ωB97M-V//PBE0-D3(BJ) predicts that gaseous Ru(OAc)2 has a relative energy of the broken-symmetry singlet (triplet = 0) of 33.0 kJ/mol.
RPBE//rev-vdW-DF2 gives cubic MoZn₇ (Fm-3m) (remark: not checked against measurements) a heat of formation at 298 K from harmonic phonons of -0.004 eV per atom.
harmonic transition-state theory on optB88-vdW//rev-vdW-DF2 gives the PF(a) → F(a) + P(a) dissociation step on the Mo(110) facet (remark: the same calculation in rev-vdW-DF2 missed its lab check on barriers) a log10 of the forward rate coefficient in s⁻¹ at 200 °C of 7.5, a log10 of the forward rate coefficient in s⁻¹ at 300 °C of 8.4, a log10 of the forward rate coefficient in s⁻¹ at 400 °C of 9.0 and a common logarithm of the rate constant of the back reaction in s⁻¹ per site, at 300 °C and unit coverages of -1.5.
rev-vdW-DF2 gives C₂H₅_ad → C₂H₄_ad + H_ad on TiSi₂(021) (C49 phase, Si termination, axes b > c > a) (remark: this method missed its lab check) a forward activation barrier from the adsorbed reactant of 1.59 eV.
HSE06 on r²SCAN+rVV10 geometries gives lutetium-doped wurtzite GaN (16.7% of cation sites) (film orientation (0001), biaxial strain -1%, one Ga₄₀Lu₈N₄₈ SQS, switching path: uniform, via layered hexagonal) a calculated band gap Eg (at the transition state) of 3.06 eV.
ωB97M-V without VV10//ωB97X-D3(BJ) predicts that gaseous RuCl2(NH2) (name: amidodichlororuthenium) (remark: not checked against measurements) has a mean electronic polarisability at zero frequency of 11.7 Å³.
r2SCAN meta-GGA gives slip by 1/3[2-1-10] on (0001) in Si (P63/mmc) (in the shuffle set) (remark: not checked against measurements) an unstable stacking energy, atoms relaxed only perpendicular to the fault plane of 1981 mJ/m², a fractional slip displacement at the energy maximum, relaxed only along the plane normal of 0.5 and a τ_max (relaxed only along the normal) of 18.11 GPa.
RPBE//r²SCAN+rVV10 gives the reaction O-H* + MoO2Cl2 → O-MoO2Cl* + HCl (first ligand exchange) on hydroxylated MgO(111) (bridging OH coverage 13.1 nm⁻²) (lateral cell area of 0.91 nm²) (remark: not checked against measurements) an E_ads before reaction (negative = bound) of -0.14 eV, an energy of the separated products relative to the separated reactants of -0.42 eV, a reaction energy from separated reactants to separated products, best site found of -0.41 eV, a reaction energy from separated reactants to adsorbed products, before desorption of -0.54 eV and an E_des of the gaseous product of 0.12 eV.